[r2SCAN on r2SCAN+rVV10 geometries] α-quartz SiO2(0001) with a geminal silanol surface concentration of 9.7 × 10¹⁴ cm⁻², C atom (in C11H25HfN3; bonded to 3 H and N; 3.5 Å above the adsorbate-free surface's top heavy atom) of reacted HfCp(NMe2)3 (turned into C11H25HfN3 (with H2 from the slab, on O)), adsorbate coverage of 0.70 per nm² (remark: other products may be lower): ground-state Bader charge of C = 0.29 e, Bader atomic charge q(C) in the core-hole final state, hole charge counted = -0.78 e, extra electrons in the adsorbate's Bader volumes with the core hole relative to the ground state (overestimate of charge transfer) = 0.09
[r2SCAN on r2SCAN+rVV10 geometries] clean (001)-oriented monoclinic HfO2 surface, C atom (bonded to 3 H and C; one of 2 alike) of intact adsorbed acetylacetone (enol), adsorbate coverage of 0.95 per nm² (remark: the surface is metastable, as it has a lower form; at best metastable, as a reacted form is lower; a bond of the surface opens): ground-state Bader charge of C = 0.00 e, Bader atomic charge q(C) in the core-hole final state, hole charge counted = -1.10 e, extra electrons in the adsorbate's Bader volumes with the core hole relative to the ground state (overestimate of charge transfer) = 0.18, range of initial-state C 1s core-level shifts among like atoms (max − min) = 0.25 eV